DFT results

TaNbO₅ [#25] (+1.2% shear strain between [100] and [010]) was studied in DFT-PBEsol, where its mean distance to the nearest neighbour equals 1.886 Å, its shortest distance from Nb to its first shell of neighbours equals 1.800 Å and its longest distance from Nb to its first shell of neighbours equals 2.197 Å.